First-principles data

SiO2(101) (α-cristobalite, single SiOH: 4.9 nm⁻²), C atom (in a molecule with no bond to the surface; bonded to 3 H and C; one of 2 alike) of intact adsorbed SiH3(NEt2), at a coverage of 0.61/nm² by PBEsol ΔSCF on r2SCAN+rVV10 geometries (remark: its lab check passed, but had no case like this) → C 1s core ionization energy (relative to the vacuum level of the surface with no adsorbate, calibrated using one experimental peak) 290.36 eV